- scheelite-type KO₄I: DFT-PBEsol (remark: doubtful: it includes the strain energy of another functional's geometry) formation energy from the elements -0.79 eV/atom [experimental value: formation enthalpy = -467.2 kJ/mol (298 K)]
- HoFeB4 [Pbam]: DFT-PBE lattice parameter a 5.875 Å, lattice constant b 11.36 Å, unit cell dimension c 3.363 Å